First-principles data

Formula; Symmetry; Case; Functional; Remark; Result
rock-salt TiN(001) surface; Fm-3m; t_film = 12.7 Å; PBE; -; "mean distance to the closest neighbouring atom 2.077 Å; film thickness measured between the outermost atomic centers 10.74 Å; shortest interatomic distance 1.987 Å"
Co2VTiSi2(010) surface; P2_1/m; t_film = 3.6 Å; PBE; -; "mean distance to the closest neighbouring atom 2.299 Å; film thickness measured between the outermost atomic centers 2.399 Å; shortest interatomic distance 2.205 Å"
Na3Ag2Cl5; Immm; (010) surface, 11.0 Å film; PBEsol; -; "mean distance to the closest neighbouring atom 2.710 Å; film thickness measured between the outermost atomic centers 8.566 Å; shortest interatomic distance 2.679 Å"
delafossite InCuO2(10-10) surface; R-3m; t_film = 3.9 Å; PBE; -; "mean distance to the closest neighbouring atom 1.880 Å; film thickness measured between the outermost atomic centers 3.144 Å"
VTiO4(010) surface; Pmn2_1; t_film = 3.7 Å; PBE; -; "mean distance to the closest neighbouring atom 1.820 Å; film thickness measured between the outermost atomic centers 2.329 Å; shortest interatomic distance 1.717 Å"
TaWC2; C2/m; (010) surface, 6.2 Å film; PBEsol; -; "mean distance to the closest neighbouring atom 2.084 Å; film thickness measured between the outermost atomic centers 4.764 Å; shortest interatomic distance 2.024 Å"
D019 AlZr3(0001) surface; -; t_film = 5.0 Å; r²SCAN; -; "mean distance to the closest neighbouring atom 2.929 Å; film thickness measured between the outermost atomic centers 2.366 Å; shortest interatomic distance 2.929 Å"
B2 RuAl; Pm-3m; (110) surface, 4.2 Å film; PBEsol; -; "mean distance to the closest neighbouring atom 2.566 Å; film thickness measured between the outermost atomic centers 2.149 Å; shortest interatomic distance 2.566 Å"
CdZn2SSe2; Cm; (010) surface, 6.1 Å film; PBE; -; "mean distance to the closest neighbouring atom 2.395 Å; film thickness measured between the outermost atomic centers 4.595 Å; shortest interatomic distance 2.283 Å"
TaMoN2; P-3m1; (10-10) surface, 7.4 Å film; PBEsol; -; "mean distance to the closest neighbouring atom 2.121 Å; film thickness measured between the outermost atomic centers 6.217 Å; shortest interatomic distance 2.089 Å"
B2 CsCl(110) surface; -; t_film = 11.5 Å; PBEsol; doubtful; mean distance to the closest neighbouring atom 3.465 Å
ordered Hf0.5Zr0.5; -; (11-20) film, approx. thickness 8 Å, Ga instead of the outermost Hf; PBEsol; -; "mean distance to the closest neighbouring atom 2.933 Å; separation of the outermost nuclei along the surface normal 5.993 Å; separation between a replacement atom and the closest atom in the rest of the thin film 2.847 Å"